DFT results

* orthorhombic BiLa4SbO4 in Cmmm: DFT (r2SCAN) density 6.761 g/cm³, mean nearest-neighbour (NN) spacing 2.634 Å, lattice constant a 5.749 Å, lattice parameter b 14.12 Å, c-axis lattice parameter 5.749 Å, mean bond length at the Bi site for 20-fold coordination 3.918 Å
* monoclinic Pb2Au2LiNaTe4 in P2, [100] axis strained uniaxially by -3%: PET-OMat-S (machine-learned potential) mean atomic volume 31.5 Å³ per atom
* MoPt6Zn in P4/mmm: hybrid DFT (HSE06) mean atomic volume 14.9 Å³ per atom
* rhombohedral GeTiO3 in R-3: hybrid DFT (HSE06) (remark: doubtful: it relaxed to a cell whose proportions differ from the given one's by over 8%) theoretical direct gap Eg,dir 2.789 eV
* tetragonal zinc(II) oxide in P42/mnm: DFT (r2SCAN) density 5.439 g/cm³, mean nearest-neighbour (NN) spacing 1.943 Å, lattice constant a 5.530 Å, c-axis lattice parameter 3.250 Å, mean distance d_avg of the 4 nearest atoms from the Zn site 1.977 Å; vs measured: ZnO (zincite, P63mc): density = 5.68 g/cm³ (specific gravity)
* tetragonal mercury(I) fluoride in I4/mmm: r²SCAN+rVV10 (remark: without LO-TO splitting) top zone-centre optical mode 341 cm-1
* trigonal Al2PdPt3Y2 in P3m1: PET-OMAD-S (machine-learned potential) (remark: without LO-TO splitting) top zone-centre optical mode 296 cm-1
* orthorhombic PdMnFe2 in Cmmm: PET-OMat-S (machine-learned potential) (remark: not the ground state) mean atomic volume 12.8 Å³ per atom